rutile SnO2 in P42/mnm, -3% biaxial strain in the (001) plane, other dimensions held; r²SCAN; ΔE vs. the undeformed cell 34.27 meV atom⁻¹; average in-plane stress (tensile positive) -15.72 GPa
face-centered cubic iridium, +3% biaxial strain in the (001) plane; PET-OMat-S (machine-learned potential); ΔE vs. the undeformed cell 45.46 meV atom⁻¹; average in-plane stress (tensile positive) 15.89 GPa
L12 TiPd3 in Pm-3m, +1.6% uniaxial strain along [001], other dimensions held; SevenNet-0 (machine-learned potential); ΔE vs. the undeformed cell 2.674 meV atom⁻¹; σ<sub>uniaxial</sub> (tensile > 0) 3.472 GPa
2H-silicon, -3% biaxial strain in the (10-10) plane; WC; ΔE vs. the undeformed cell 24.63 meV atom⁻¹; average in-plane stress (tensile positive) -6.627 GPa
zinc-blende ZnSe, +2.25% biaxial strain in the (001) plane, other dimensions held; PET-MAD-S 1.6 (machine-learned potential); ΔE vs. the undeformed cell 9.217 meV atom⁻¹; average in-plane stress (tensile positive) 2.740 GPa
cubic aluminum phosphide, +2% uniaxial strain along [111], other dimensions held; LAK; ΔE vs. the undeformed cell 4.710 meV atom⁻¹; σ<sub>uniaxial</sub> (tensile > 0) 3.609 GPa
graphite (carbon) in P6<sub>3</sub>/mmc, no. 194, -4.5% uniaxial strain along [11-20], other dimensions held; rev-vdW-DF2; ΔE vs. the undeformed cell 63.51 meV atom⁻¹; σ<sub>uniaxial</sub> (tensile > 0) -53.77 GPa
zinc-blende indium phosphide, -2.25% uniaxial strain along [001], other dimensions held; PET-OMat-S (machine-learned potential); ΔE vs. the undeformed cell 3.441 meV atom⁻¹; σ<sub>uniaxial</sub> (tensile > 0) -1.900 GPa
rock-salt hafnium nitride in Fm-3m, no. 225, +1.6% uniaxial strain along [110]; PET-OMat-S (machine-learned potential); ΔE vs. the undeformed cell 2.806 meV atom⁻¹; σ<sub>uniaxial</sub> (tensile > 0) 4.795 GPa
antifluorite magnesium silicide, +3% uniaxial strain along [111]; PET-OMAD-S (machine-learned potential); ΔE vs. the undeformed cell 5.488 meV atom⁻¹; σ<sub>uniaxial</sub> (tensile > 0) 2.720 GPa
LiZnN (lithium zinc nitride) in F-43m, no. 216, +1.5% biaxial strain in the (111) plane; LDA; ΔE vs. the undeformed cell 3.653 meV atom⁻¹; average in-plane stress (tensile positive) 4.168 GPa
MgGeN<sub>2</sub> (magnesium germanium nitride) in P3m1, no. 156, +0.75% biaxial strain in the (0001) plane; r²SCAN+D3(BJ); ΔE vs. the undeformed cell 1.408 meV atom⁻¹; average in-plane stress (tensile positive) 2.562 GPa
ordered AlAs<sub>0.5</sub>Sb<sub>0.5</sub> in P-4m2, no. 115, +2.4% uniaxial strain along [001], other dimensions held; GGA-PBEsol; ΔE vs. the undeformed cell 4.136 meV atom⁻¹; σ<sub>uniaxial</sub> (tensile > 0) 2.163 GPa
AlBN2 in R3m, -3% biaxial strain in the (11-20) plane, other dimensions held; GGA-PBE; ΔE vs. the undeformed cell 33.45 meV atom⁻¹; average in-plane stress (tensile positive) -21.81 GPa
α-aluminum, +0.5% uniaxial strain along [110]; PET-MAD-S 1.6 (machine-learned potential); ΔE vs. the undeformed cell 0.073 meV atom⁻¹; σ<sub>uniaxial</sub> (tensile > 0) 0.365 GPa
rhombohedral aluminum carbide, +0.5% biaxial strain in the (0001) plane; PET-MAD-S 1.6 (machine-learned potential); ΔE vs. the undeformed cell 0.676 meV atom⁻¹; average in-plane stress (tensile positive) 1.913 GPa